| crystal | case | functional | remark | result |
|---|---|---|---|---|
| SiMe3F adsorbed on bare Ru(0001) | coverage 0.99 per nm², reacted: split into SiC2H6F (on Ru) and CH3 (on Ru), 1 Si-C bond opened | rev-vdW-DF2 | the same calculation in r2SCAN+rVV10 missed its lab check; other products may be lower | reactive adsorption energy from the gas (negative if exothermic) -0.73 eV |
| amorphous indium gallium zinc oxide with an atomic ratio of In:Ga:Zn = 1:2:1 | Ga atom (bonded to 4 O at 1.82 to 1.87 Å) (the lower in coupling of 2 such), quenched, defect-free, sample ID 3 | HSE06 on r²SCAN geometries | such values missed their lab check; a learned potential made the glass | nuclear quadrupole coupling constant C_Q of ⁷¹Ga -10.8 MHz |
| the intermediate in the aqueous cleavage of the Ga-P bond of GaCl2(H2O)-PH2 (a cluster model of GaP) by acid hydrolysis with H3O⁺ | 3 further explicit waters, etchant at 1 mol/L, hydrolysis; at this point: with the bond whole and no new group other than water on the metal | ωB97M-V/SMD//B3LYP-D4 | - | WBI of the Ga–P bond to the leaving group 0.57; IAO-derived charge of the gallium center 0.92 e; IAO partial charge of the leaving phosphorus atom 0.28 e |
| c-In2O3 | defect pair of a substitutional fluorine impurity at the oxygen site and a substitutional magnesium impurity at the indium site (FO–MgIn), charge +1, spin 1/2, on the In site with 6 O at a mean 2.18 Å, about C1 symmetry, nucleus: In with 5 O at 2.08 to 2.19 Å, 2.57 Å from the atom with the most spin | hybrid DFT (HSE06) | the isotropic part lacks core polarization | indium-115 isotropic HFC constant -225 MHz; anisotropic ¹¹⁵In hyperfine interaction constant b (A∥ = a + 2b) 1.21 MHz |
| a-InGaZnO4 | O atom (bonded to 1 In, 2 Ga and 1 Zn; 2.60 Å from the defect) at an O vacancy holding one H (charge +1; as H on metal; the missing O was bonded to 1 In, 1 Ga and 1 Zn; nearest metals Zn at 2.0 Å, Ga at 2.0 Å, In at 2.5 Å, Ga at 2.7 Å and Ga at 3.1 Å) | DFT (r2SCAN) | such values missed their lab check; a learned potential made the glass | electric quadrupole coupling constant C_Q of the O-17 nucleus 3.23 MHz; asymmetry parameter η of the electric field gradient tensor 0.75 |
| gas-phase reaction ZrCl2(OiPr)2 → ZrCl2(OiPr) + OiPr | - | PBE0-D3(BJ) | not checked against measurements | BDE_298 473.9 kJ/mol; reaction entropy change at 298 K, 1 bar 195 J/(mol K) |
| a Si dangling bond (backed by three Si) near the interface of SiO2 on Si(001) (model 3) | 0.8 Å into the Si from interface 2, total charge +1, reaction: Si-H + H in a bond of the channel → bare Si + H2 | DFT (r2SCAN) | one path at one site in one model; the H2 is bound to the site; the reactants have a lower arrangement; the same calculation in HSE06 missed its lab check | forward activation energy 0.83 eV; reaction energy ΔEr (EFS − EIS) 0.51 eV |
| gaseous AsO2F | name: fluorodioxoarsenic | ωB97M-V without VV10//ωB97X-D3(BJ) | - | permanent electric dipole moment 0.61 D |